First-principles data

wet-etch step in which HF in water breaks the Ge-Si bond of the SiGe cluster model GeHF2-SiH3, 3 further explicit waters, etchant at 1 mol/L, direct path with no adduct by r2SCAN-D4/SMD//B3LYP-D4 (remark: this method missed its lab check; ωB97M-V's barriers for Ge and SiGe are far above those from measured etch rates) => activation free energy at 25 °C (largest rise from the reactants or any earlier minimum) 160.0 kJ/mol, common logarithm of the transition-state theory (TST) rate per bond per second in 1 molar etchant at 25 °C -15.2
gaseous MoOF3, name: trifluorooxomolybdenum by ωB97M-V//ωB97X-D3(BJ) => ΔE_relax (cation, neutral geometry → cation geometry) -0.74 eV, E(anion//anion) − E(anion//neutral) -0.85 eV
wurtzite GaN, H interstitial adjacent to a Ge-on-Ga substitution (H_i–Ge_Ga), net spin 0 μB at charge +2 and 1 μB at charge +1, in a metastable form at charge +2 by DFT (r2SCAN) (remark: one charge is never the lowest (negative U); the pair isn't bound at some charges; such barriers missed their lab check, and real ones can be far lower) => classical h⁺ capture barrier (CCD curve crossing, q_initial = +1) 0.09 eV
bare W(110) slab, reaction HfCl4 → HfCl3* + Cl* at a full inhibitor layer of 1,2,4-triazole (bound by triazole → C2H3N3*; 2.7 per nm²), less one molecule per cell,, 1.48 nm² cell by rev-vdW-DF2//r2SCAN+rVV10 (remark: not checked against measurements; an unconfirmed saddle) => transition-state level, with the zero of energy at the separated reactants -2.89 eV, E_a from the adsorbed state 0.15 eV, increase in TS energy caused by the inhibitor, relative to the uninhibited surface, each at its best site -0.27 eV
gas-phase dissociation AlCpMe2 → AlMe2 + Cp by ωB97M-V//ωB97X-D3(BJ) (remark: not checked against measurements) => bond dissociation energy (BDE) at 0 K 3.51 eV
2H-WS2 (P63/mmc) substitutionally doped with vanadium to 3.7×10²⁰ cm⁻³ (2% of the tungsten sites), bulk layered crystal, periodic array of neutral dopants, at the undoped r2SCAN+rVV10 lattice, no spin-orbit coupling by TASK on r2SCAN+rVV10 geometries (remark: not checked against measurements) => rigid-band E_V − E_F of the undoped host at the same hole density 0.280 eV, density of states at E_F with the host bands unperturbed and E_F shifted to give the same hole concentration 2e+21 per eV per cm³
AlN(10-10) with all Al on-top sites singly occupied by NH2 and all N on-top sites by H, band of the Al-N stretch of NH2 bonded to Al (mixed with the rock of NH2 bonded to Al; motion of the slab's own bonds; the higher in wavenumber of 2 such; one mode per cell) at the reacting site before the step N-H* + MoO2Cl2 → N-MoO2Cl* + HCl, 0.9 nm² cell by r2SCAN+rVV10 => average length of the stretching bonds 1.829 angstrom, Cartesian IFC between the bonded atoms in the bond direction 15.4 eV/Å², contribution of the assigned motion to the band 38 %
SiMe3Cl adsorbed on hydroxylated bixbyite In2O3(111), with 3.4 bridging OH per nm², coverage 0.56 per nm², intact by rev-vdW-DF2//r2SCAN+rVV10 (remark: not checked against measurements; at best metastable, as a reacted form is lower in r2SCAN+rVV10) => E_ads (negative for stable adsorption) -0.53 eV